## CoGe2NiSi2 (R-3m), (11-20) surface plane, slab thickness = 3.9 Å
PBE results
density of states within about 0.2 eV of the Fermi energy: 0.459 states/eV per atom